{"formula": "In substituting for Ge in plane 3 (site 4, 3 Ge and 1 Si neighbors) at the a-Ti0.33(Si,Ge)0.67/Si0.5Ge0.5 interface, sample 3", "xc": "r2SCAN (VASP, relaxed, spin orbit: False)", "impurity segregation energy from the bulk [eV]": -0.48, "electron injection barrier shift [eV]": 0.727, "ΔV (doped − undoped) [Å^3]": 5.79}